DFT results

cubic HfFe4Ag (F-43m, no. 216) was studied in DFT-r2SCAN, where its ε1 at 633 nm equals -6.0 and its dielectric loss factor ε″ at 633 nm wavelength equals 21.
tetragonal Y4Sn2N (I4/mmm, no. 139) was studied in DFT-r2SCAN, where its ε1 at 633 nm equals 6.6 and its dielectric loss factor ε″ at 633 nm wavelength equals 17.
Within DFT-r2SCAN, tetragonal La3ScIn4 (P4/mmm, no. 123) is found to have an ε1 at 633 nm of -2.3 and a dielectric loss factor ε″ at 633 nm wavelength of 22.
monoclinic La4B4Br5 (C2/m, no. 12) was studied in r²SCAN+rVV10, where its ε1 at 633 nm equals 7.9 and its dielectric loss factor ε″ at 633 nm wavelength equals 3.0.
Within DFT-r2SCAN, Ti4GeC3 (P63/mmc) is found to have an ε1 at 633 nm of 3.9 and a dielectric loss factor ε″ at 633 nm wavelength of 25.
orthorhombic YbPdSn was studied in DFT-r2SCAN, where its ε1 at 633 nm equals -2.5 and its dielectric loss factor ε″ at 633 nm wavelength equals 13.
Within DFT-r2SCAN, tetragonal Mn2Co2Ni2InAl (P-4m2, no. 115) is found to have an ε1 at 633 nm of 1.8 and a dielectric loss factor ε″ at 633 nm wavelength of 24.
Within DFT-r2SCAN, tetragonal BaMg2RhZn (P4/mmm, no. 123) is found to have an ε1 at 633 nm of 5.8 and a dielectric loss factor ε″ at 633 nm wavelength of 12.
LiRh2Si2 (P4/mbm) was studied in DFT-r2SCAN, where its ε1 at 633 nm equals 3.2 and its dielectric loss factor ε″ at 633 nm wavelength equals 11.
Within DFT-r2SCAN, tetragonal CaAc2Si2 (P4/mbm, no. 127) is found to have an ε1 at 633 nm of 6.9 and a dielectric loss factor ε″ at 633 nm wavelength of 23.
Within r²SCAN+rVV10, triclinic NH4Te2·NH3 (P1, no. 1) is found to have an ε1 at 633 nm of 5.0 and a dielectric loss factor ε″ at 633 nm wavelength of 1.4.
Within DFT-r2SCAN, hexagonal CaRu6P4 (P-6m2, no. 187) is found to have an ε1 at 633 nm of 3.8 and a dielectric loss factor ε″ at 633 nm wavelength of 20.